First-principles data

1. ScMnRu [Imma]: r2SCAN meta-GGA shortest Mn–Mn bond length 2.50 Å, closest Mn–Ru contact distance 2.59 Å, closest Sc–Ru contact distance 2.98 Å